At the r2SCAN meta-GGA level, Al₂Fe₃ (space group Pmmm) shows a volumetric mass density of 5.93 g cm⁻³, a formation energy ΔEcp relative to the most competing phases of 71 meV atom⁻¹, an atomisation energy per atom of 4.40 eV atom⁻¹ and a D(EF) of 0.63 per eV per atom.
At the r²SCAN+rVV10 level, Cu₂SiTe₂Se (space group Cmc2₁) shows a bulk elastic modulus of 65 GPa.
According to r²SCAN+rVV10, a neutral Ag vacancy in Ag4PbMg13In2Te20 (space group I-4) has a change in total supercell magnetisation on introducing a vacancy of 0.00 Bohr magnetons.
At the r2SCAN meta-GGA level, Zr2TeO7 (space group P21/c) shows a magnetic moment per atom of 0.0 μB per atom.